{"compound": "AlFeRhTi", "space_group": "P42/mmc, no. 131", "method": "DFT (r2SCAN)", "shear modulus [GPa]": 133, "Young's modulus [GPa]": 324}
{"compound": "HfO2", "space_group": "Pnma, no. 62", "method": "PBE0", "computed band gap [eV]": 7.04, "observed": "HfO2 (amorphous): band gap = 5.7 eV (electron energy loss spectroscopy)"}
{"compound": "AuS", "space_group": "C2/m", "method": "r2SCAN+rVV10", "bulk modulus [GPa]": 34}
{"compound": "HRe3", "space_group": "P-31m, no. 162", "method": "DFT (r2SCAN)", "density [g/cm³]": 20.27, "energy above competing phases [meV/atom]": 3, "cohesive energy [eV/atom]": 6.24, "states at Fermi level [per eV per atom]": 0.39}
{"compound": "As2CuYZn", "space_group": "P3m1, no. 156", "method": "HSEsol", "net magnetic moment [μB per atom]": 0.00}
{"compound": "C40Si39Ti", "space_group": "Pm, no. 6", "system": "wavelength: 355, thickness: 2000, diameter: 80, bias: 5, gap: G0W0, bands: semilocal", "method": "G₀W₀@r2SCAN, without spin-orbit coupling", "computed band gap in the photodiode [eV]": 3.25}
{"compound": "AgTe3", "space_group": "R-3m, no. 166", "method": "DFT (r2SCAN)", "net magnetic moment [μB per atom]": 0.00}
{"compound": "AlAsGe2Si2", "space_group": "Pmn21, no. 31", "method": "r2SCAN+rVV10", "bulk modulus [GPa]": 83}
{"compound": "O8V2W", "space_group": "Pmmn, no. 59", "method": "r2SCAN+rVV10", "volume [Å³ per atom]": 12.8}
{"compound": "Au2Be2Cu4Te3", "space_group": "P-4m2, no. 115", "system": "(113) surface", "method": "DFT (r2SCAN)", "surface energy [J/m²]": 0.52}
{"compound": "Au8Ga14K", "space_group": "I4/mmm, no. 139", "method": "r2SCAN+rVV10, from the Fermi surface", "mean plasma frequency [eV]": 5.41}
{"compound": "Al5GaTe9", "space_group": "Cm, no. 8", "method": "DFT (r2SCAN)", "bulk modulus [GPa]": 26}
{"compound": "O4TaTi", "space_group": "Cmmm, no. 65", "system": "double counting: following, bands: r2scan, kelvin: 600, wavelength: 5000", "method": "r2SCAN+DMFT at 600 K with no U on the anions, paramagnetic, from the conductivity under 0.5 eV", "plasma energy of the conductivity under 0.5 eV by DMFT [eV]": 1.80}
{"compound": "Al2HgSb4Si", "space_group": "I-42m, no. 121", "method": "DFT (r2SCAN)", "computed band gap [eV]": 0.79}
{"compound": "HfHgO6SrZr", "space_group": "Pc, no. 7", "system": "temperature: 300", "method": "Boltzmann equation in the hybrid HSE06", "mean lattice thermal conductivity at 300 K by the Boltzmann equation in HSE06 [W/(m K)]": 2.13, "lattice thermal conductivity in its worst direction at 300 K by the Boltzmann equation in HSE06 [W/(m K)]": 1.87, "ratio of the best direction's lattice thermal conductivity to the worst's at 300 K by the Boltzmann equation in HSE06": 1.23, "mean width of the phonons, as a share of their frequency, in HSE06 at 300 K [%]": 3.3, "share of the lattice thermal conductivity that is tunnelling between modes at 300 K by the Boltzmann equation in HSE06 [%]": 22.17}
{"compound": "CsInSb4", "space_group": "Pnma", "method": "r2SCAN+rVV10", "formation energy [eV per atom]": -0.32}
{"compound": "Ba2CaIn2O12Sb2Sr", "space_group": "P1, no. 1", "method": "hybrid DFT (HSE06)", "energy above competing phases [meV/atom]": 30}
{"compound": "BiO4Y", "space_group": "P2/c, no. 13", "method": "r2SCAN+rVV10", "bulk modulus [GPa]": 144}
{"compound": "N2ThZn", "space_group": "Pnma, no. 62", "method": "DFT (r2SCAN)", "lattice thermal conductivity in its best direction at 300 K by the Boltzmann equation in r2SCAN [W/(m K)]": 7.66}
{"compound": "As2CuLuZn", "space_group": "Pnma, no. 62", "system": "(010) surface", "method": "DFT (r2SCAN)", "surface energy [J/m²]": 0.70}
{"compound": "AlAuTe2", "space_group": "I-42d, no. 122", "system": "carriers: holes", "method": "hybrid DFT (HSE06)", "hole mass in HSE06, in the lightest direction [mₑ]": 0.25, "hole mass in HSE06, in the heaviest direction [mₑ]": 0.50, "assured density-of-states mass of the holes in HSE06 [mₑ]": 0.33, "complexity factor of the holes in HSE06": 0.8, "assured complexity factor of the holes in HSE06": 0.8, "least vertical distance from the holes' band to the next, near its edge, in HSE06 [eV]": 0.08}
{"compound": "vacancy-ordered double perovskite Cl6Cs2Ti", "method": "r2SCAN+rVV10", "formation energy [eV per atom]": -2.24, "observed": "formation enthalpy = -1797 kJ/mol"}
{"compound": "Be12SiB6", "space_group": "Cm", "method": "DFT (PBEsol)", "formation energy [eV per atom]": -0.03}
{"compound": "FeSbAs", "space_group": "Pmn21", "method": "DFT (r2SCAN)", "density [g/cm³]": 7.58, "states at Fermi level [per eV per atom]": 0.26}
{"compound": "MgO4SiV", "space_group": "Imma, no. 74", "system": "temperature: 300", "method": "Boltzmann equation in r2SCAN+U", "remark": "without scattering by spins", "mean lattice thermal conductivity in r2SCAN+U at 300 K [W/(m K)]": 26.8, "lattice thermal conductivity in its worst direction at 300 K by the Boltzmann equation in r2SCAN+U [W/(m K)]": 23.46, "ratio of the best direction's lattice thermal conductivity to the worst's at 300 K by the Boltzmann equation in r2SCAN+U": 1.21}
{"compound": "AlCuTe2", "space_group": "P-4m2, no. 115", "system": "(112) surface", "method": "DFT (r2SCAN)", "surface energy [J/m²]": 0.40}
{"compound": "Ag3Pd4Zn", "space_group": "R-3m, no. 166", "method": "DFT (PBEsol)", "formation energy [eV per atom]": -0.16}
{"compound": "InSe2Y", "space_group": "R-3m, no. 166", "system": "temperature: 600, bands: hse06, carriers: holes, doping: 19", "method": "strained cells' levels (r2SCAN, without spin-orbit coupling)", "holes' deformation potential [eV]": 4.1}
{"compound": "skutterudite CeFe4P12", "method": "DFT (r2SCAN)", "volume [Å³ per atom]": 13.8}
{"compound": "Li2O5Si2", "space_group": "P21/c, no. 14", "method": "DFT (r2SCAN)", "static dielectric constant": 5.6}
{"compound": "Be3P2", "space_group": "P-421m, no. 113", "method": "hybrid DFT (HSE06)", "computed band gap [eV]": 0.41}
{"compound": "FeNi2", "space_group": "Cmmm, no. 65", "system": "(511) surface", "method": "DFT (r2SCAN)", "surface energy [J/m²]": 2.52}